HSE gives a Pd-on-Co substitution (Pd<sub>Co</sub>) in AlCoMn<sub>2</sub> [F-43m, no. 216] (sublattice concentration 1/8) (remark: doubtful: the moment doesn't fit the electron count, so bands are partly filled on this k-mesh) a calculated gap between filled and empty levels of 0.000 eV, a net spin moment of the cell of 66 μB and a largest spin moment on one atom of 3.824 μB. LDA predicts that AgF<sub>2</sub>Na [C2/m, no. 12] has a calculated smallest direct gap of 2.989 eV. HSE predicts that a neutral In vacancy defect (Vac<sub>In</sub>) (next to 2 In and 4 Sb) in AsIn<sub>6</sub>Sb<sub>5</sub> [P4mm, no. 99] (relative to the pure elements, supercell of 24 atoms) (remark: doubtful: it includes the strain energy of another functional's geometry) has a formation energy of 0.0 eV. PET-MAD-S 1.6 (machine-learned potential) predicts that Br<sub>2</sub>Cl<sub>2</sub>CsF<sub>2</sub>KSi [F222, no. 22] has a highest zone-centre vibration of the computed cell of 858.2 cm⁻¹ and an energy of mixing from Cs2SiF2Br2Cl2 and K2SiF2Br2Cl2 in the Fmmm structure of 14.94 meV/atom.